{"formula": "Ga3In4As4Sb3", "sg": "R3m", "case": "ε_biax = -1% in the (0001) plane", "xc": "SOGGA11", "volume per atom [A^3/atom]": 28.6}
{"formula": "Pt2Pb5", "sg": "R-3m", "xc": "PBEsol", "volume per atom [A^3/atom]": 26.4}
{"formula": "Ru2IrO6", "sg": "P-3m1", "xc": "PBEsol", "volume per atom [A^3/atom]": 9.3}
{"formula": "Lu2AsTe", "sg": "P3m1", "xc": "PBEsol", "volume per atom [A^3/atom]": 24.3}